- NaCl-type YSe, -1% (001) biaxial strain: PBE density of states within about 0.2 eV of the Fermi level 0.509 states/eV per atom, mean Fermi velocity 8.218 10⁵ m/s, energy relative to the unstrained cell 3.225 meV/atom, mean in-plane stress, positive in tension -2.187 GPa
- TiNbCN (space group R3m): PBEsol density of states within about 0.2 eV of the Fermi level 0.338 states/eV per atom, mean Fermi velocity 6.414 10⁵ m/s
- Nb1 S1 Se1, freestanding sheet: PBE+SOC density of states within about 0.2 eV of the Fermi level 0.889 states/eV per atom
- Se3 Te1 V2 (space group P3m1): r2SCAN+rVV10 density of states within about 0.2 eV of the Fermi level 0.476 states/eV per atom, spin polarisation near the Fermi level 67.06 %, largest spin moment on one atom 1.351 μB
- Cu1 In1 (space group R3̄m), pressure: 5 GPa: r2SCAN density of states within about 0.2 eV of the Fermi level 0.335 states/eV per atom, mean Fermi velocity 12.51 10⁵ m/s
- O3 Ru1 Sr1 (space group Imma), +1.5% (001) biaxial strain: PBE density of states within about 0.2 eV of the Fermi level 0.394 states/eV per atom, spin polarisation near the Fermi level -55.17 %, largest spin moment on one atom 1.065 μB, energy relative to the unstrained cell 4.419 meV/atom, mean in-plane stress, positive in tension 3.721 GPa; vs lab value: unstrained O3 Ru1 Sr1 (perovskite, Pnma): ordered moment = 1.4 μB (for Ru, neutron diffraction)
- Ge1 Hf1 Rh1 (space group P6̄2m), -1.5% (101̄0) biaxial strain: r2SCAN density of states within about 0.2 eV of the Fermi level 0.604 states/eV per atom, energy relative to the unstrained cell 7.106 meV/atom, mean in-plane stress, positive in tension -4.668 GPa
- As1 Cl2 Sr2 Tl1 (space group P6̄m2): PBE density of states within about 0.2 eV of the Fermi level 0.640 states/eV per atom